crystal	symmetry	case	theory	result
PbSiGe2	No. 156	biaxially strained by +0.75% in the (0001) plane	DFT-PBE	lattice constant a 4.230 Å; lattice constant c 7.063 Å; density 5.773 g/cm³; mean distance to the nearest neighbour 2.524 Å; shortest distance from Pb to its first shell of neighbours 2.693 Å; longest distance from Pb to its first shell of neighbours 2.785 Å
SnAgHf	No. 189	-	DFT-PBEsol	elastic constant C33 133.6 GPa; elastic constant C44 61.13 GPa; Poisson's ratio (Hill average) 0.368; longitudinal speed of sound in a polycrystal 3.808 km/s; transverse speed of sound in a polycrystal 1.738 km/s; elastic Debye temperature 214.5 K